Relaxed structures from a DFT study of interstitial H near the interface of Si3N4 on Si(111)

They can include metastable forms and reference structures, such as a clean host or a free molecule. Learned potentials proposed many of the starting structures, and made any amorphous part.

A periodic cell (H26N83Si172, net moment 1 μB), relaxed in HSE06:
281
Lattice="11.5491 0 0 0 13.3358 0 -0.9832 0.6514 26.3475" pbc="T T T"
Si 7.402 6.585 0.414
Si 11.159 6.713 0.454
Si 1.578 3.318 0.584
Si 3.629 6.94 0.58
Si 1.84 10.155 0.61
Si 5.245 3.647 0.666
Si 5.734 10.224 0.7
Si 3.775 0.191 0.758
Si 9.362 10.227 0.889
Si 9.247 3.508 0.98
Si 7.561 0.234 1.113
Si 11.264 0.294 1.093
Si 1.651 5.674 1.17
Si 11.362 9.014 1.247
Si 1.811 12.393 1.293
Si 7.502 8.877 1.385
Si 5.459 5.786 1.527
Si 3.728 9.112 1.456
Si 3.52 2.372 1.579
Si 7.231 2.51 1.617
Si 9.305 5.754 1.583
Si 5.628 12.39 1.607
Si 11.214 2.499 1.707
Si 9.425 12.384 1.814
Si 1.679 5.709 3.654
Si 11.351 9.045 3.697
Si 1.692 12.429 3.735
Si 7.467 9.005 3.791
Si 3.658 9.085 3.812
Si 3.583 2.41 3.915
Si 7.392 2.444 3.948
Si 5.527 5.772 3.885
Si 9.354 5.764 3.922
Si 5.522 12.421 3.928
Si 11.282 2.416 4.015
Si 9.424 12.402 4.091
Si 1.711 7.927 4.519
Si 3.579 4.643 4.621
Si 11.315 4.663 4.64
Si 9.422 7.99 4.618
Si -0.165 11.26 4.614
Si 3.588 11.301 4.612
Si 7.44 11.255 4.635
Si 1.672 1.272 4.68
Si 5.5 1.307 4.722
Si 9.328 1.32 4.748
Si 7.431 4.654 4.709
Si 5.54 7.978 4.671
Si 1.709 7.927 6.914
Si 1.683 1.287 7.038
Si -0.248 4.631 7.004
Si 3.599 4.618 7.006
Si 7.456 4.637 7.05
Si 5.531 7.972 7.022
Si 9.397 7.966 6.979
Si -0.201 11.297 6.969
Si 3.615 11.291 6.951
Si 7.431 11.285 6.995
Si 5.523 1.305 7.064
Si 9.343 1.296 7.092
Si -0.22 6.846 7.748
Si 1.706 10.162 7.697
Si 9.388 10.2 7.696
Si -0.248 0.192 7.816
Si 1.662 3.521 7.822
Si 3.616 6.824 7.788
Si 7.453 6.862 7.782
Si 5.512 10.197 7.804
Si 3.611 13.49 7.781
Si 5.541 3.532 7.853
Si 9.37 3.514 7.853
Si 7.414 13.501 7.868
Si 1.698 10.191 10.02
Si 9.371 10.194 10.018
Si -0.221 6.827 10.094
Si 7.428 6.843 10.128
Si 3.633 13.479 10.115
Si 1.652 3.526 10.202
Si 5.577 3.523 10.236
Si 9.355 3.488 10.228
Si 3.636 6.793 10.156
Si 5.505 10.195 10.16
Si -0.244 13.561 10.189
Si 7.407 13.492 10.255
Si -0.24 9.086 10.7
Si 3.616 2.373 10.82
Si 3.564 9.032 10.819
Si 7.461 9.078 10.822
Si 9.365 5.748 10.857
Si 1.699 12.403 10.861
Si 9.384 12.379 10.867
Si 1.692 5.76 10.994
Si -0.271 2.45 11.102
Si 5.56 5.735 11.095
Si 5.473 12.373 11.098
Si 7.454 2.358 11.152
Si -0.274 9.086 12.985
Si 3.611 2.37 13.117
Si 3.475 9.047 13.13
Si 7.402 9.09 13.14
Si 9.36 5.809 13.175
Si 9.386 12.351 13.188
Si 1.672 12.459 13.196
Si 1.779 5.806 13.383
Si -0.292 2.575 13.539
Si 5.607 5.74 13.539
Si 5.396 12.328 13.532
Si 7.476 2.311 13.626
Si 9.367 8.05 13.856
Si -0.197 11.257 13.87
Si 1.674 1.374 14.013
Si 5.435 8.094 13.977
Si 7.448 11.258 13.994
Si 3.651 4.494 14.083
Si 1.526 8.062 14.055
Si -0.252 5.036 14.187
Si 3.384 11.122 14.152
Si 9.539 1.068 14.28
Si 5.322 1.226 14.316
Si 7.647 4.654 14.328
H 7.63 11.061 15.464
N 9.677 8.217 15.572
N 5.374 8.685 15.602
N 0.144 11.22 15.607
N 1.965 1.46 15.718
N 3.542 3.897 15.686
H 7.127 2.126 15.793
N -0.544 5.864 15.801
N 1.03 8.425 15.772
N 2.992 10.447 15.786
N 9.845 13.589 15.84
H 9.372 9.11 15.946
N 4.789 1.248 16.039
N 8.112 4.784 16.022
H 6.119 8.336 16.199
Si 3.352 2.254 16.289
Si -0.429 7.607 16.289
Si 1.322 10.099 16.296
H 1.536 0.798 16.366
Si 9.731 4.998 16.636
Si 4.29 9.562 16.602
Si -0.59 12.395 16.637
H -0.263 3.177 16.661
N 7.176 2.23 16.804
N 10.326 3.396 16.887
N 7.042 13.011 17.24
Si 8.763 13.376 17.183
Si 7.123 3.924 17.25
Si 4.036 4.388 17.287
Si 5.939 1.149 17.355
N 5.648 4.595 17.5
H 3.193 7.63 17.491
H 8.178 7.856 17.497
H 3.508 12.406 17.548
N 5.211 10.557 17.649
N 9.663 11.912 17.641
H 1.992 5.374 17.681
N 0.648 13.045 17.704
N 3.638 8.501 17.765
N 3.265 2.87 17.87
N 10.839 8.146 18.018
N 0.992 10.383 17.998
Si 6.608 11.496 17.992
N 2.921 5.502 18.062
N 9.585 5.813 18.148
H 0.285 0.521 18.198
Si 9.678 2.712 18.302
N 9.409 1.036 18.43
Si 9.269 7.438 18.368
N 7.849 10.356 18.486
N 3.213 12.142 18.48
N 8.209 3.617 18.624
Si 1.548 11.917 18.678
H 10.152 5.413 18.886
N 5.107 1.417 18.978
Si 0.092 9.318 19.014
Si 9.243 11.204 19.106
H 0.209 3.425 19.238
Si 4.447 11.144 19.154
N 6.099 8.118 19.328
Si 4.399 8.372 19.279
Si 3.727 2.55 19.447
N 5.886 12.049 19.435
H 7.339 1.096 19.483
N -0.594 2.868 19.494
Si 7.319 9.258 19.63
Si 3.069 5.54 19.776
Si 8.674 0.656 19.922
H 1.685 1.557 19.902
N 8.453 7.792 19.955
N 10.348 10.14 19.968
Si 7.807 4.193 20.143
N 3.664 7.114 20.124
Si 5.546 13.557 20.108
N 4.107 9.807 20.245
N 4.071 4.145 20.259
N 6.628 5.43 20.279
N 1.175 8.956 20.336
N 8.596 12.315 20.287
Si 6.809 7.034 20.431
N 1.492 11.947 20.408
N 2.377 2.038 20.467
N 1.558 6 20.68
H 9.049 7.91 20.781
Si 2.178 7.638 20.856
Si 10.333 3.095 21.047
N 9.299 4.5 20.957
N 6.745 3.232 21.117
N 9.128 1.788 21.172
Si 5.51 4.418 21.188
N 7.188 9.937 21.169
N 4.361 12.89 21.207
Si 1.364 10.467 21.338
N 6.555 0.629 21.477
Si 2.741 12.525 21.586
Si 10.233 10.062 21.741
Si 7.764 11.525 21.677
Si 7.522 1.969 21.894
N 0.412 3.681 22.01
Si 3.756 9.66 22.014
Si 0.779 5.405 22.084
N 6.462 7.388 22.085
Si 1.883 2.065 22.209
N 2.724 10.946 22.314
N 2.731 8.255 22.373
Si 9.427 5.07 22.527
Si 6.577 8.999 22.502
N 0.157 10.407 22.486
Si 5.504 13.103 22.484
N -0.754 6.106 22.582
N 9.14 11.117 22.555
N 9.645 8.645 22.706
N 2.411 13.758 22.664
N 5.214 4.974 22.846
N 5.073 9.597 23.044
N 6.572 11.9 22.968
N 3.205 2.776 23.213
N 8.06 5.643 23.279
Si 6.418 6.164 23.334
N 0.478 1.664 23.418
N 9.826 3.632 23.437
N 1.827 5.836 23.397
N 7.563 2.079 23.584
Si 10.539 7.451 23.627
Si -0.106 3.219 23.68
Si 8.929 9.872 23.742
Si 2.038 7.527 23.784
Si 3.344 1.139 23.888
N 4.957 13.919 23.862
Si 4.271 3.933 23.963
N 7.299 9.534 24.028
Si 5.977 10.678 24.044
N 0.468 8.187 24.111
Si 0.212 9.917 24.142
H 1.735 5.272 24.237
Si 6.209 1.567 24.518
Si 8.714 2.952 24.54
N 5.366 2.962 24.921
N 10.188 10.136 24.868
H 2.049 11.168 24.906
Si 8.278 5.912 24.964
H 3.907 8.113 25
Si 0.849 1.496 25.113
N 6.667 6.626 25.073
N 9.678 6.957 25.118
N 2.999 7.704 25.193
N 1.172 10.782 25.227
H 10.152 11.075 25.244
H 4.955 12.27 25.197
N 0.508 3.284 25.303
H 6.027 3.63 25.313
H 3.563 5.782 25.294
N 2.505 1.019 25.378
H 9.435 1.976 25.38
N 3.828 4.807 25.373
N 5.11 11.278 25.367
H 7.697 13.487 25.517
N 8.293 4.279 25.578
N 6.98 0.807 25.791
H 8.18 11.289 25.81
N -0.067 13.902 26.249

A periodic cell (H26N83Si172, charge -1), relaxed in HSE06:
281
Lattice="11.5491 0 0 0 13.3358 0 -0.9832 0.6514 26.3475" pbc="T T T"
Si 7.394 6.563 0.433
Si 1.546 3.253 0.483
Si 11.159 6.712 0.464
Si 3.616 6.904 0.584
Si 3.616 0.152 0.748
Si 5.248 3.6 0.663
Si 1.837 10.175 0.669
Si 5.722 10.208 0.715
Si 11.495 0.051 0.828
Si 9.345 10.213 0.917
Si 9.295 3.456 0.972
Si 7.577 0.184 1.104
Si 1.638 5.617 1.134
Si 11.356 9.012 1.252
Si 7.496 8.854 1.397
Si 3.486 2.347 1.536
Si 5.449 5.743 1.524
Si 3.718 9.076 1.46
Si 11.238 2.284 1.588
Si 7.254 2.473 1.603
Si 9.319 5.708 1.589
Si 5.567 12.398 1.571
Si 1.786 12.314 1.673
Si 9.511 12.393 1.767
Si 1.686 5.662 3.627
Si 11.363 9.011 3.708
Si 3.677 9.032 3.821
Si 7.477 8.971 3.797
Si 11.31 2.339 3.92
Si 3.585 2.368 3.885
Si 7.416 2.402 3.935
Si 5.538 5.726 3.883
Si 9.37 5.727 3.922
Si 5.548 12.392 3.907
Si 1.774 12.334 3.988
Si 9.469 12.369 4.05
Si 1.722 7.879 4.515
Si 3.584 4.599 4.608
Si 11.331 4.587 4.597
Si 9.434 7.953 4.624
Si 7.478 11.232 4.613
Si 1.69 1.246 4.717
Si 5.512 1.277 4.705
Si 9.36 1.279 4.728
Si 7.447 4.61 4.702
Si 5.558 7.929 4.677
Si -0.163 11.201 4.681
Si 3.682 11.219 4.7
Si 1.719 7.89 6.911
Si -0.236 4.586 6.975
Si 3.607 4.586 6.999
Si 7.467 4.604 7.044
Si 5.544 7.938 7.029
Si 9.406 7.935 6.983
Si 3.658 11.242 7.016
Si -0.204 11.256 7.018
Si 7.448 11.26 6.983
Si 1.696 1.271 7.064
Si 5.535 1.277 7.052
Si 9.362 1.266 7.076
Si -0.211 6.804 7.735
Si 1.72 10.124 7.711
Si 9.386 10.164 7.723
Si 1.671 3.503 7.836
Si 5.55 3.502 7.848
Si 9.383 3.482 7.846
Si 3.626 6.792 7.789
Si 7.465 6.827 7.787
Si 5.553 10.156 7.837
Si -0.238 13.502 7.827
Si 3.628 13.463 7.791
Si 7.43 13.476 7.858
Si 1.709 10.163 10.033
Si 9.373 10.168 10.04
Si -0.214 6.801 10.086
Si 7.437 6.817 10.134
Si 3.645 13.46 10.123
Si 1.66 3.513 10.212
Si 5.585 3.501 10.234
Si 9.365 3.465 10.224
Si 3.642 6.771 10.158
Si 5.528 10.168 10.186
Si -0.236 13.542 10.198
Si 7.418 13.474 10.249
Si -0.232 9.059 10.708
Si 3.624 2.356 10.825
Si 3.577 9.009 10.831
Si 9.376 5.724 10.86
Si 7.474 9.047 10.852
Si 1.708 12.382 10.864
Si 9.391 12.36 10.876
Si 1.697 5.746 11.002
Si -0.263 2.432 11.109
Si 5.565 5.713 11.096
Si 5.487 12.355 11.105
Si 7.462 2.339 11.151
Si -0.269 9.076 12.996
Si 3.613 2.362 13.121
Si 3.482 9.038 13.142
Si 9.365 5.801 13.178
Si 7.41 9.076 13.164
Si 9.391 12.346 13.196
Si 1.678 12.45 13.199
Si 1.778 5.806 13.39
Si -0.287 2.57 13.544
Si 5.602 5.732 13.537
Si 5.404 12.322 13.54
Si 7.48 2.304 13.626
Si 9.374 8.04 13.872
Si -0.193 11.252 13.878
Si 1.677 1.365 14.017
Si 5.44 8.085 13.993
Si 7.455 11.252 14.006
Si 3.646 4.489 14.082
Si 1.531 8.061 14.071
Si -0.25 5.035 14.201
Si 3.39 11.118 14.157
Si 9.544 1.067 14.284
Si 5.324 1.222 14.323
Si 7.641 4.654 14.321
H 7.64 11.058 15.476
N 9.682 8.217 15.588
N 5.376 8.678 15.617
N 0.149 11.223 15.616
N 1.968 1.452 15.721
N 3.524 3.898 15.686
H 7.109 2.152 15.788
N -0.546 5.874 15.809
N 1.036 8.429 15.788
N 2.999 10.451 15.793
N 9.853 13.592 15.844
N 4.787 1.251 16.045
N 8.088 4.812 16.014
H 9.368 9.108 15.957
H 6.114 8.323 16.219
Si 3.349 2.256 16.294
Si -0.423 7.615 16.309
Si 1.329 10.105 16.31
H 1.539 0.793 16.373
Si 9.708 5.021 16.63
Si 4.299 9.571 16.612
Si -0.582 12.402 16.647
H -0.294 3.205 16.67
N 7.157 2.261 16.798
N 10.281 3.408 16.853
Si 7.096 3.955 17.243
N 7.049 13.028 17.237
Si 8.771 13.385 17.189
Si 4.01 4.405 17.285
Si 5.942 1.165 17.358
N 5.621 4.627 17.485
H 3.198 7.646 17.503
H 8.185 7.911 17.514
H 3.517 12.413 17.546
H 1.966 5.403 17.684
N 5.222 10.572 17.651
N 9.673 11.931 17.655
N 0.656 13.056 17.712
N 3.643 8.517 17.775
N 3.255 2.879 17.873
N 10.844 8.166 18.036
N 0.996 10.398 18.007
Si 6.617 11.514 17.997
N 2.899 5.519 18.059
N 9.565 5.839 18.138
H 0.295 0.536 18.198
Si 9.641 2.743 18.286
N 9.394 1.065 18.426
Si 9.268 7.464 18.381
N 7.86 10.379 18.499
N 3.222 12.15 18.479
N 8.175 3.65 18.615
Si 1.56 11.93 18.69
H 10.049 5.4 18.912
N 5.11 1.435 18.981
Si 0.092 9.343 19.033
Si 9.248 11.233 19.125
H 0.151 3.524 19.189
Si 4.458 11.16 19.16
N 6.111 8.144 19.331
Si 4.412 8.389 19.287
Si 3.736 2.564 19.444
N 5.894 12.071 19.434
H 7.326 1.102 19.479
N -0.626 2.936 19.453
Si 7.33 9.281 19.646
Si 3.05 5.567 19.776
Si 8.67 0.694 19.929
H 1.654 1.639 19.892
N 8.458 7.808 19.97
N 10.354 10.174 19.988
Si 7.771 4.224 20.139
N 3.673 7.131 20.126
Si 5.564 13.579 20.117
N 4.049 4.164 20.256
N 6.588 5.457 20.27
N 4.121 9.822 20.251
N 8.596 12.351 20.291
Si 6.803 7.056 20.442
N 1.179 8.987 20.35
N 1.511 11.958 20.417
N 2.401 2.013 20.468
N 1.539 6.061 20.653
H 9.056 7.922 20.795
N 9.253 4.567 20.935
Si 2.187 7.67 20.857
Si 10.326 3.186 21.017
N 9.116 1.854 21.149
N 6.716 3.255 21.11
Si 5.485 4.443 21.194
N 7.205 9.963 21.181
N 4.376 12.913 21.207
Si 1.369 10.485 21.357
N 6.561 0.655 21.493
Si 2.769 12.514 21.591
Si 7.763 11.562 21.69
Si 10.235 10.12 21.77
Si 7.52 2.011 21.9
N 0.29 3.832 21.913
Si 0.709 5.492 22.044
Si 3.77 9.66 22.026
N 6.458 7.413 22.091
Si 1.983 1.982 22.193
N 2.741 10.944 22.318
N 2.735 8.266 22.38
Si 9.41 5.122 22.516
Si 6.601 9.022 22.519
N 0.166 10.458 22.509
Si 5.502 13.13 22.502
N -0.809 6.213 22.551
N 9.142 11.186 22.57
N 9.635 8.723 22.734
N 2.451 13.707 22.705
N 5.201 4.986 22.854
N 6.561 11.917 22.971
N 5.087 9.605 23.052
N 0.528 1.747 23.201
N 3.255 2.735 23.212
N 8.042 5.676 23.282
Si 6.401 6.185 23.344
N 9.815 3.68 23.419
N 1.765 5.875 23.371
N 7.558 2.122 23.585
Si -0.093 3.275 23.57
Si 10.518 7.52 23.639
Si 2.014 7.549 23.79
Si 8.935 9.953 23.774
N 4.962 13.915 23.902
Si 3.339 1.109 23.952
Si 4.288 3.913 23.972
N 7.31 9.572 24.04
N 0.458 8.243 24.127
Si 5.973 10.696 24.057
H 1.671 5.286 24.194
Si 0.221 9.98 24.179
Si 6.232 1.564 24.532
Si 8.711 3.015 24.541
Si 0.705 1.395 24.919
N 5.382 2.957 24.946
N 10.198 10.23 24.891
Si 8.262 5.959 24.965
H 3.905 8.071 25.006
H 2.038 11.26 24.971
N 6.644 6.661 25.073
N 9.661 7.006 25.121
N 0.515 3.267 25.185
N 2.986 7.686 25.197
H 10.185 11.191 25.227
H 4.982 12.275 25.238
H 6.045 3.628 25.33
H 3.528 5.749 25.298
N 1.185 10.819 25.284
N 2.379 0.953 25.361
H 9.376 2.066 25.421
N 3.824 4.782 25.373
N 5.099 11.273 25.381
H 7.851 13.622 25.524
N 8.277 4.34 25.58
N -0.516 13.863 25.593
N 7 0.764 25.779
H 8.146 11.242 25.834

A periodic cell (H26N83Si172, charge -1), relaxed in HSE06:
281
Lattice="11.5491 0 0 0 13.3358 0 -0.9832 0.6514 26.3475" pbc="T T T"
Si 1.642 3.06 0.413
Si 7.468 6.547 0.417
Si 11.217 6.655 0.454
Si 3.631 6.954 0.615
Si 1.772 10.246 0.604
Si 10.982 0.378 0.742
Si 5.329 3.649 0.714
Si 5.71 10.173 0.711
Si 3.757 0.148 0.784
Si 9.336 10.213 0.92
Si 9.295 3.454 1.03
Si 7.485 0.155 1.09
Si 1.702 5.545 1.079
Si 11.35 8.994 1.244
Si 1.538 12.531 1.268
Si 7.498 8.839 1.386
Si 3.583 2.342 1.549
Si 5.493 5.806 1.542
Si 3.657 9.147 1.468
Si 7.269 2.454 1.646
Si 9.349 5.716 1.595
Si 11.281 2.427 1.709
Si 5.568 12.312 1.661
Si 9.377 12.376 1.837
Si 1.708 5.663 3.605
Si 11.359 9.031 3.695
Si 1.663 12.454 3.722
Si 7.471 8.986 3.795
Si 3.648 9.086 3.82
Si 3.6 2.392 3.898
Si 9.382 5.747 3.927
Si 5.55 5.768 3.896
Si 7.412 2.417 3.97
Si 11.327 2.41 4.014
Si 5.529 12.394 3.971
Si 9.421 12.393 4.104
Si 1.716 7.893 4.501
Si 3.599 4.625 4.613
Si 11.347 4.651 4.639
Si 9.431 7.975 4.619
Si -0.167 11.248 4.622
Si 3.558 11.307 4.6
Si 1.695 1.272 4.708
Si 5.511 1.291 4.733
Si 7.453 4.639 4.711
Si 5.539 7.975 4.678
Si 7.451 11.232 4.662
Si 9.362 1.314 4.753
Si 1.714 7.909 6.908
Si 3.594 11.293 6.946
Si -0.233 4.626 7.004
Si 3.611 4.608 7.005
Si 5.533 7.968 7.029
Si 9.406 7.96 6.978
Si -0.199 11.289 6.978
Si 7.433 11.273 7.015
Si 1.699 1.285 7.06
Si 5.528 1.297 7.074
Si 9.361 1.293 7.098
Si 7.468 4.63 7.052
Si 1.704 10.148 7.705
Si 9.391 10.189 7.708
Si 1.672 3.521 7.833
Si -0.215 6.838 7.755
Si 3.622 6.814 7.796
Si 7.463 6.857 7.784
Si 5.5 10.196 7.803
Si -0.235 13.523 7.828
Si 3.618 13.483 7.801
Si 5.553 3.526 7.858
Si 9.384 3.511 7.86
Si 7.425 13.498 7.873
Si 1.702 10.186 10.032
Si 9.375 10.185 10.029
Si -0.216 6.824 10.103
Si 7.445 6.841 10.13
Si 3.64 13.475 10.132
Si 1.657 3.528 10.211
Si 5.588 3.524 10.243
Si 9.364 3.488 10.236
Si 3.646 6.788 10.168
Si 5.502 10.194 10.162
Si -0.234 13.559 10.2
Si 7.413 13.494 10.263
Si -0.235 9.082 10.714
Si 3.623 2.376 10.821
Si 3.566 9.027 10.834
Si 7.459 9.075 10.832
Si 9.374 5.743 10.884
Si 1.707 12.402 10.882
Si 9.391 12.375 10.865
Si 1.695 5.761 11.005
Si -0.265 2.448 11.116
Si 5.584 5.737 11.102
Si 5.481 12.367 11.109
Si 7.464 2.362 11.165
Si -0.269 9.09 12.998
Si 3.619 2.393 13.115
Si 3.476 9.043 13.146
Si 9.38 5.805 13.21
Si 7.404 9.09 13.154
Si 9.392 12.348 13.18
Si 1.683 12.473 13.222
Si 1.779 5.812 13.392
Si 5.656 5.753 13.545
Si 5.4 12.324 13.541
Si 7.487 2.316 13.642
Si -0.293 2.57 13.557
Si 9.373 8.051 13.87
Si -0.191 11.264 13.876
Si 1.687 1.401 14.035
Si 5.437 8.097 14
Si 7.457 11.26 13.995
Si 3.687 4.537 14.052
Si 1.524 8.064 14.075
Si -0.238 5.023 14.228
Si 3.381 11.116 14.173
Si 9.53 1.058 14.278
Si 5.327 1.233 14.298
Si 7.691 4.65 14.401
H 7.648 11.053 15.46
N 9.684 8.196 15.585
N 5.339 8.65 15.638
N 0.135 11.217 15.613
N 1.978 1.554 15.737
N 3.618 3.981 15.666
H 7.07 2.221 15.813
N 1.022 8.417 15.793
N 2.969 10.432 15.798
N 9.809 13.554 15.827
N -0.518 5.826 15.857
N 4.786 1.271 16.009
H 9.372 9.078 15.976
N 8.182 4.743 16.097
H 6.06 8.273 16.248
Si 3.396 2.339 16.263
Si -0.428 7.583 16.312
Si 1.3 10.096 16.315
H 1.537 0.919 16.404
Si 4.245 9.531 16.628
Si 10.922 12.375 16.641
Si 9.798 4.933 16.732
N 7.146 2.244 16.828
H -0.204 3.1 16.777
N 10.396 3.342 17.029
Si 8.705 13.302 17.139
N 6.978 12.96 17.196
Si 5.926 1.137 17.33
Si 7.168 3.919 17.342
Si 4.103 4.482 17.275
N 5.714 4.664 17.543
H 8.197 7.703 17.501
H 3.414 12.417 17.549
H 3.178 7.599 17.567
N 9.609 11.837 17.601
H 2.047 5.394 17.734
N 5.133 10.547 17.673
N 0.573 13.066 17.717
N 3.343 2.974 17.826
N 3.601 8.492 17.81
N 10.838 8.119 18.032
N 0.947 10.395 18.013
Si 6.529 11.478 18.011
N 2.977 5.567 18.099
H 0.19 0.523 18.228
N 9.668 5.751 18.251
N 9.273 0.946 18.411
Si 9.69 2.599 18.396
Si 9.29 7.375 18.411
N 7.765 10.296 18.448
N 3.129 12.167 18.489
N 8.252 3.559 18.712
Si 1.467 11.946 18.7
N 5.088 1.427 18.931
H 10.341 5.418 18.931
Si 0.071 9.308 19.028
Si 9.179 11.121 19.066
Si 4.355 11.16 19.156
H 7.117 0.866 19.328
Si 4.376 8.397 19.329
Si 3.874 2.661 19.366
N 6.065 8.05 19.361
N 5.784 12.061 19.439
H 0.103 3.271 19.524
N -0.599 2.548 19.616
Si 7.268 9.213 19.619
Si 8.429 0.494 19.826
Si 3.115 5.585 19.829
H 1.882 1.578 19.959
N 8.454 7.792 19.959
N 10.302 10.099 19.955
Si 5.442 13.573 20.102
N 3.648 7.168 20.2
N 8.476 12.186 20.236
Si 7.918 4.054 20.286
N 4.173 4.225 20.269
N 4.05 9.849 20.271
N 2.573 2.187 20.385
N 6.817 5.377 20.386
N 1.149 8.975 20.357
N 1.387 12.006 20.435
Si 6.852 6.996 20.464
N 1.62 5.97 20.784
H 9.032 7.926 20.798
Si 2.151 7.659 20.923
N 8.857 1.511 21.077
Si 10.24 2.487 21.18
N 6.713 3.155 21.155
N 9.399 4.07 21.205
Si 5.599 4.426 21.239
N 7.096 9.889 21.151
N 4.208 12.974 21.217
Si 1.317 10.509 21.366
N 6.446 0.585 21.458
Si 2.581 12.68 21.632
Si 10.197 10.012 21.735
Si 7.688 11.452 21.658
Si 7.432 1.869 21.952
Si 3.692 9.761 22.043
Si 2.254 2.446 22.059
N 6.501 7.363 22.111
Si 0.966 5.36 22.268
N 0.963 3.638 22.378
N 2.66 8.379 22.41
N 2.659 11.076 22.35
N -0.504 1.691 22.513
Si 6.501 8.977 22.503
N 0.101 10.418 22.497
N 9.072 11.042 22.524
Si 5.417 13.072 22.472
N -0.639 6.018 22.594
N 2.231 0.742 22.665
Si 9.585 4.898 22.657
N 9.649 8.579 22.708
H 10.511 0.888 22.821
N 5.341 4.989 22.889
N 6.493 11.859 22.923
N 5.01 9.595 23.059
N 3.47 2.845 23.233
N 8.184 5.592 23.287
Si 6.563 6.149 23.359
N 1.956 5.966 23.526
N 7.642 2.016 23.627
Si -0.057 2.934 23.644
Si 10.574 7.374 23.628
Si 8.886 9.802 23.727
N 10.034 3.757 23.84
N 4.95 13.921 23.837
Si 3.372 1.225 23.91
Si 2.064 7.638 23.863
Si 4.497 3.967 24.042
N 7.249 9.506 24.014
N 0.451 8.206 24.142
Si 5.942 10.666 24.054
Si 0.148 9.919 24.158
H 2.055 5.352 24.325
Si 6.257 1.493 24.537
Si 8.887 2.778 24.706
N 10.12 10.116 24.865
H 1.975 11.209 24.892
N 5.502 2.938 24.996
Si 8.368 5.783 24.991
N 6.777 6.577 25.095
N 9.737 6.882 25.134
H 3.901 8.344 25.085
N 0.682 2.751 25.212
N 1.113 10.801 25.226
H 10.039 11.057 25.23
Si 0.896 0.947 25.283
H 3.752 5.826 25.329
N 3.039 7.839 25.252
H 5.007 12.263 25.262
N 2.677 0.864 25.403
H 6.239 3.534 25.383
N 3.969 4.839 25.415
N 5.074 11.252 25.38
N 9.545 1.501 25.548
N 8.264 4.166 25.64
H 7.901 13.86 25.637
H 8.146 11.261 25.845
N 6.882 13.899 25.776
